Computed values

[PBE] SnZrS4, ultrathin sheet (remark: doubtful: the gap is so narrow that the bands may be inverted): mh* (harmonic average over directions) = 0.342 m_e
[optB88-vdW] ScGaN2 in P3m1, No. 156: mh* (harmonic average over directions) = 2.284 m_e
[r²SCAN] TiGeSi2O8 in Immm, No. 71, under biaxial strain of +1% in the (100) plane: mh* (harmonic average over directions) = 1.546 m_e, total energy per atom referenced to zero strain = 2.209 meV/atom, mean in-plane stress (negative in compression) = 4.466 GPa
[PBEsol] ZnCdTe2 in P-4m2, No. 115: mh* (harmonic average over directions) = 0.157 m_e
[PBE] GaInSc2O6 in R3, No. 146, [0001] axis strained by -3%, remaining dimensions unchanged: mh* (harmonic average over directions) = 1.477 m_e
[LDA] MoZrHf2O8 in Amm2, No. 38 (remark: doubtful: the gap is so narrow that the bands may be inverted): mh* (harmonic average over directions) = 1.677 m_e
[BLYP] α-Ga4GeO8: mh* (harmonic average over directions) = 3.083 m_e
[PBEsol] ScBN2 in P3m1, No. 156, at 5 gigapascals: mh* (harmonic average over directions) = 0.856 m_e, elastic tensor component C11 = 39.23 GPa, elastic tensor component C12 = 311.6 GPa, elastic tensor component C13 = 165.7 GPa, elastic tensor component C33 = 456.9 GPa